Simulation summary

HISS gives the (010) surface plane of CuSc3 (Pnma, no. 62) (4.3 Å thick layer) a calculated band-gap energy of 0.00 eV.
HSE12 predicts that the (10-10) surface of MnHfSb2 (P-3m1) (6.9 Å film) has a calculated band-gap energy of 0.00 eV.
HSEsol gives the (100) surface plane of ordered Ta0.75Nb0.25P (Imm2, no. 44) (4.9 Å thick layer) a calculated band-gap energy of 0.00 eV.
HSE06 hybrid DFT predicts that AcAsOZn (P4/nmm, no. 129) has a calculated band-gap energy of 1.20 eV.